Computed values

crystal; method; remark; thermochemical threshold at 0 K [eV]
gas-phase dissociative electron attachment e⁻ + SiH3Me → SiH2Me + H⁻; CCSD(T)//ωB97X-D3(BJ); not checked against measurements; 3.21